{"compound": "In8As8SeS31", "space_group": "P1", "method": "HSEsol", "formation energy from the elements [eV atom⁻¹]": -0.28}
{"compound": "GeSeS", "space_group": "P21/c", "method": "HSE06+D3", "V/N [Å³ per atom]": 24.5}
{"compound": "CaYO4B", "space_group": "Pnma", "method": "r²SCAN+U, at the ground state's structure", "estimated energy separation from the Ce³⁺ 5d state to the conduction band minimum [eV]": 0.41}
{"compound": "Ti8O13", "space_group": "R-3", "method": "HSE06", "theoretical band gap [eV]": 0.53}
{"compound": "ZnCo16Si15", "space_group": "Fm-3m", "method": "r2SCAN", "crystal density [g/cm³]": 7.05, "E_hull (compound itself excluded from the hull) [meV per atom]": 105, "cohesive energy of the solid [eV atom⁻¹]": 4.95, "DOS at E_F [per eV per atom]": 0.12}
{"compound": "C6N4(011) surface", "space_group": "P21/c", "method": "r²SCAN+rVV10", "surface energy per unit area [J m-2]": 0.15}
{"compound": "Ba7PbCu24O32", "space_group": "Fmmm", "method": "r²SCAN+U", "formation energy from the elements [eV atom⁻¹]": -1.29}
{"compound": "GaAgTeSe", "space_group": "Cc", "method": "r²SCAN+rVV10", "crystal density [g/cm³]": 5.86, "E_hull (compound itself excluded from the hull) [meV per atom]": 12, "cohesive energy of the solid [eV atom⁻¹]": 3.25}
{"compound": "Ir2FeTh(111) surface", "space_group": "P4/mmm", "method": "r2SCAN", "work function [eV]": 4.06}
{"compound": "In2GeTe", "space_group": "P-4m2", "method": "HSE06", "theoretical min. direct gap [eV]": 0.50, "theoretical E_g^SOC [eV]": 0.36}
{"compound": "Cd3HgS4", "space_group": "P-43m", "method": "the study of doping limits (r²SCAN+rVV10, against HSE06's band edges)", "n-type Fermi-level limit below E_C [eV]": -0.46}
{"compound": "C40 TaSi2(10-12) surface", "space_group": "P6222", "method": "r2SCAN", "work function [eV]": 4.87, "expt.": "TaSi2 (P6222): work function 4.71 eV (298 K)"}